| Compound | Symmetry | expt. | Functional | Formation energy [eV atom⁻¹] |
|---|---|---|---|---|
| NbOCl2 | P21/c | NbOCl2 (C2): formation enthalpy = -2.007 eV/atom (298 K) | r²SCAN+rVV10 | -2.13 |
| CaYFeH5 | Imm2 | - | r²SCAN | -0.52 |
| Ga2Fe2GeN5 | C2 | - | r²SCAN | -0.29 |
| Co2Ca | P63/mmc | - | PBE | 0.12 |
| Nb2Pb6S11 | P-3 | - | r²SCAN | -0.71 |
| Co2YAs2 | I4/mmm | - | r²SCAN | -0.71 |
| wurtzite LiI | - | LiI (Fm-3m): formation enthalpy = -64.8 kcal/mol, or -1.41 eV/atom (single crystal, 298 K) | HSE06 | -1.37 |
| NiMgSiO4 | Imma | - | r²SCAN+U | -2.59 |
| Al9Fe2Zr8 | P-6m2 | - | r²SCAN | -0.49 |
| SrAu5 | P6/mmm | - | PBE | -0.46 |
| Rb2InH6B | P21/m | - | r²SCANh | -0.34 |
| BiMnO5As | C2/c | - | r²SCAN+U | -1.64 |
| TlNaI4 | F222 | - | PBE | -0.59 |
| TlAtF6 | R-3 | - | r²SCAN | -1.91 |
| AlWB MAB phase | - | - | r²SCAN | -0.33 |
| FeMnCo3Se4 | P-42m | - | r²SCAN | -0.29 |
| FeMnF6 | C2 | - | r²SCAN+U | -2.70 |
| Bi2Se3 | Pnma | Bi2Se3 (R-3m): formation enthalpy = -33.45 kcal/mol (298 K, thermochemical measurement) | HSE06+D3 | -0.42 |
| FeAsS | P21/c | - | r²SCAN | -0.36 |
| VAlO4 | I-4 | - | r²SCAN | -2.83 |
| RbPd2S2 | P-6m2 | - | HSEsol | -0.74 |
| LaFeNi8Cu4 | I4/mcm | - | r²SCAN | -0.06 |
| AgSi2P3 | Cc | - | r²SCAN | -0.15 |
| RuCoSi2 | P21 | - | r²SCAN | -0.56 |